First-principles data

Calculations on Al5AgW2Nb (C2) (-0.5% biaxial strain in the (100) plane) with r2SCAN yield a density of states within about 0.2 eV of the Fermi level of 0.506 states/eV per atom, an energy relative to the unstrained cell of 0.446 meV/atom and a mean in-plane stress, positive in tension of -0.903 GPa. With r2SCAN, we obtain for VTiGe4 (F222) a density of states within about 0.2 eV of the Fermi level of 0.424 states/eV per atom. Calculations on B11 TiAg (P4/nmm) with r2SCAN yield a density of states within about 0.2 eV of the Fermi level of 0.411 states/eV per atom. With rMS-RPBEl, we obtain for AuRuMn2Sb2 (P-4m2) (+1% uniaxial strain along [110]) a density of states within about 0.2 eV of the Fermi level of 0.586 states/eV per atom, a spin polarisation near the Fermi level of 17.10 %, a largest spin moment on one atom of 3.966 μB, an energy relative to the unstrained cell of 0.418 meV/atom and a uniaxial stress, positive in tension of 0.740 GPa. Calculations on In4AgTa5 (P4/mmm) (at 16 GPa) with PBEsol yield a density of states within about 0.2 eV of the Fermi level of 0.522 states/eV per atom. With HSE06, we obtain for Ag4CdAs2 (R-3m) (on the lattice of MgAg4As2) a density of states within about 0.2 eV of the Fermi level of 0.111 states/eV per atom. Calculations on AuCaBa2 (Pmmn) (-1.6% biaxial strain in the (100) plane) with r2SCAN yield a density of states within about 0.2 eV of the Fermi level of 1.124 states/eV per atom, an energy relative to the unstrained cell of 1.801 meV/atom and a mean in-plane stress, positive in tension of -0.401 GPa. With HSE03, we obtain for Pd8TeSe (C2) a density of states within about 0.2 eV of the Fermi level of 0.519 states/eV per atom.